## tetragonal Ge3SnTi2O9 [P4/mmm]
MACE-MPA-0 (machine-learned potential) results
remark: without LO-TO splitting
ω_max(Γ): 840 cm⁻¹

## rhombohedral AlBAs2 [R3m], -1.5% uniaxial strain along [0001]
PET-OMAD-S (machine-learned potential) results
remark: without LO-TO splitting
ω_max(Γ): 636 cm⁻¹